Simulation summary

| Compound | Space group | Theory | Result |
|---|---|---|---|
| ZnBeSe2 | No. 122 | a calculation of effective masses (r²SCAN on HSE06's structure, without spin-orbit coupling) | mh* along the lightest direction 0.65 mₑ; mh* along the heaviest direction 0.66 mₑ; hole density-of-states effective mass 1.29 mₑ; splitting between the top two valence bands at the VBM 0.03 eV; closest approach in energy of the top valence band to the next lower band around the VBM 0.00 eV |
| HgTlSi5As3 | No. 160 | r²SCAN+rVV10 | mh* along the lightest direction 0.73 mₑ; mh* along the heaviest direction 2.24 mₑ; hole density-of-states effective mass 2.93 mₑ; splitting between the top two valence bands at the VBM 0.44 eV; closest approach in energy of the top valence band to the next lower band around the VBM 0.16 eV; energy separation between the VBM and the opposite-spin valence band edge 0.00 eV |